When fluorite-type PtGa<sub>2</sub> in Fm-3m (under uniaxial strain of +2% in the [001] direction) is calculated with TPSS, the average DOS within approximately ±0.2 eV of the Fermi level is 0.387 states/eV per atom, the average band velocity magnitude at E<sub>F</sub> is 10.39 10⁵ m/s, the E<sub>strained</sub> − E<sub>unstrained</sub> is 0.734 meV atom⁻¹ and the applied uniaxial stress (σ > 0 for tension) is 0.635 GPa.

When Ni<sub>2</sub>Ge in P6<sub>3</sub>/mmc (under biaxial strain of +2% in the (0001) plane) is calculated with GGA-PBEsol (remark: without LO-TO splitting), the ω<sub>max</sub>(Γ) is 276 cm-1.

When CsAlC<sub>2</sub>S<sub>5</sub>O in P1 is calculated with r²SCAN (remark: doubtful), the conduction-band effective mass is 1.12 m_e.

We ran GGA-PBEsol on Rb<sub>3</sub>TaS<sub>2</sub>Se<sub>2</sub> in Fmm2 and found that its isotropic aggregate V<sub>S</sub> is 1.264 km s⁻¹ and its θ<sub>D</sub>^el is 130.8 K.

We ran GW (G₀W₀@HSE06) on CsRbS in P4<sub>2</sub>/mmc and found that its theoretical bandgap is 3.52 eV.

We ran r²SCAN on ScSb<sub>2</sub> in I4/mcm and found that its wavenumber of the lowest-lying optical phonon at the Brillouin zone centre (negative if imaginary) is 36.59 cm-1.

When CsKBiF<sub>6</sub> in P3m1 is calculated with r²SCAN, the volume is 18.3 A^3/atom.

When Ag<sub>2</sub>ZnPbSe<sub>4</sub> in I-4 is calculated with r²SCAN, the crystallographic density D<sub>x</sub> is 6.151 g cm⁻³, the avg. NN distance r<sub>NN</sub> is 2.531 angstrom, the lattice parameter along the a axis is 6.086 angstrom, the unit-cell parameter c is 11.72 angstrom and the avg. NN distance at the Pb site (4 neighbors) is 2.684 angstrom.